Calculated properties

formula & space group & functional & remark & energy of mixing from InGa2 and CdGa2 in the Fd-3m structure [meV/atom] \\
\hline
tetragonal Ga$_{8}$In$_{3}$Cd & P-4m2 & PET-OMat-S (machine-learned potential) & doubtful: the cell and its end members may not have kept one structure & -5.875 \\
tetragonal Ga$_{4}$InCd & I-4m2 & HISS & doubtful: the cell and its end members may not have kept one structure & -1.324 \\